Calculated properties

Formula, Space group, Theory, Average volume per atom [Å3/atom]
Pd3Ni2Sb2, Ibam, PBE, 16
Sr2TiIrO6, P4/mbm, MACE-MPA-0 (machine-learned potential), 12